DFT results

ZnTiO3 [R-3, #148] by GW (G₀W₀@r2SCAN) → theoretical Eg (direct) 4.353 eV; vs experiment: ZnTiO3 (rhombohedral, R-3): optical gap = 3.28 eV (direct Tauc plot, phase assigned within multiphase powder, diffuse reflectance Tauc plot)
CoNi3Ag4 [R3m, #160] by r2SCAN → net magnetization 0.5 μB/atom